Simulation summary

Crystal, Theory, Remark, "Maximum possible log10 k∞ at 200 °C, k∞ in s⁻¹", "Maximum possible log10 k∞ at 300 °C, k∞ in s⁻¹", "Maximum possible log10 k∞ at 400 °C, k∞ in s⁻¹"
gas-phase reaction SiF3(NEt2) → SiF3 + NEt2, a collision-limit estimate on ωB97M(2)//PBE0-D3(BJ), not checked against measurements, -29.4, -20.9, -14.9
the gas-phase reaction [GeH2]2 → 2 GeH2, a collision-limit estimate on r2SCAN-D4//PBE0-D3(BJ), not checked against measurements, -6.5, -2.4, 0.4
the gas-phase reaction CdCl2 → CdCl + Cl, a collision-limit estimate on CCSD(T)//PBE0-D3(BJ), not checked against measurements, -24.2, -17.0, -11.9
gas-phase reaction SbHMe2 → SbMe2 + H, a collision-limit estimate on r2SCAN-D4//PBE0-D3(BJ), not checked against measurements, -13.4, -8.2, -4.5